DFT results

## monoclinic Ti3CoTe [P2_1/m]
r2SCAN results
occupation n_5p per Te atom: 4.5
band center ε_5p − E_F of occupied Te states: -4.98 eV

## monoclinic YPd4Sn [C2/m]
r2SCAN results
occupation n_4d per Y atom: 1.9
band center ε_4d − E_F of occupied Y states: -2.83 eV
occupation n_4d per Pd atom: 9.4
band center ε_4d − E_F of occupied Pd states: -2.88 eV
occupation n_5s per Sn atom: 1.3
band center ε_5s − E_F of occupied Sn states: -8.10 eV

## rhombohedral Ta3Sb(PO4)6 [R3]
r2SCAN results
occupation n_5d per Ta atom: 2.3
occupied Ta 5d band center relative to the valence band maximum: -6.19 eV
occupation n_5s per Sb atom: 1.8
occupied Sb 5s band center relative to the valence band maximum: -5.28 eV
occupation n_5p per Sb atom: 1.2
occupied Sb 5p band center relative to the valence band maximum: -6.12 eV

## monoclinic InPa2Se6 [C2/m]
r2SCAN+rVV10 results
occupation n_5s per In atom: 1.0
band center ε_5s − E_F of occupied In states: -6.68 eV
occupation n_5p per In atom: 1.6
occupation n_6d per Pa atom: 2.6
occupation n_5f per Pa atom: 1.7
band center ε_5f − E_F of occupied Pa states: -1.63 eV

## tetragonal Pd6PtZn [P4/mmm]
r2SCAN results
occupation n_4d per Pd atom: 9.3
band center ε_4d − E_F of occupied Pd states: -2.64 eV
occupation n_5d per Pt atom: 9.0
band center ε_5d − E_F of occupied Pt states: -2.88 eV
occupation n_3d per Zn atom: 10
band center ε_3d − E_F of occupied Zn states: -6.95 eV

## monoclinic Nd4Mg3Co2 [P2/m]
r2SCAN results
occupation n_5d per Nd atom: 2.6
band center ε_5d − E_F of occupied Nd states: -1.48 eV
occupation n_3d per Co atom: 7.9
band center ε_3d − E_F of occupied Co states: -1.94 eV

## cubic Bi3Pt3O11 [Pn-3]
r2SCAN results
occupation n_6s per Bi atom: 1.8
band center ε_6s − E_F of occupied Bi states: -9.43 eV
occupation n_6p per Bi atom: 1.3
band center ε_6p − E_F of occupied Bi states: -4.67 eV
occupation n_5d per Pt atom: 7.6
band center ε_5d − E_F of occupied Pt states: -4.42 eV

## tetragonal Sr2MgNi4Ge3 [P-4m2]
r2SCAN results
occupation n_3d per Ni atom: 9.0
band center ε_3d − E_F of occupied Ni states: -1.79 eV
occupation n_4s per Ge atom: 1.6
band center ε_4s − E_F of occupied Ge states: -8.85 eV
occupation n_4p per Ge atom: 3.5
band center ε_4p − E_F of occupied Ge states: -3.00 eV

## Bi4As2Se3 [P-3m1]
r2SCAN+rVV10 results
occupation n_6s per Bi atom: 1.9
occupied Bi 6s band center relative to the valence band maximum: -10.56 eV
occupation n_6p per Bi atom: 2.5
occupation n_4s per As atom: 1.7
occupied As 4s band center relative to the valence band maximum: -10.26 eV
occupation n_4p per As atom: 3.8

## hexagonal Ca3Pt2In3 [P-62m]
r2SCAN results
occupation n_5d per Pt atom: 9.4
band center ε_5d − E_F of occupied Pt states: -2.94 eV
occupation n_5s per In atom: 1.4
band center ε_5s − E_F of occupied In states: -5.40 eV
occupation n_5p per In atom: 2.4
band center ε_5p − E_F of occupied In states: -2.25 eV

## monoclinic IrAg2Ga8 [C2/m]
r2SCAN results
occupation n_4p per Ga atom: 2.0
band center ε_4p − E_F of occupied Ga states: -4.13 eV

## orthorhombic La7Ir2Te2 [Imm2]
r2SCAN results
occupation n_5d per La atom: 2.2
band center ε_5d − E_F of occupied La states: -1.91 eV
occupation n_4f per La atom: 0.2
band center ε_4f − E_F of occupied La states: -1.88 eV
occupation n_5d per Ir atom: 8.0
band center ε_5d − E_F of occupied Ir states: -2.58 eV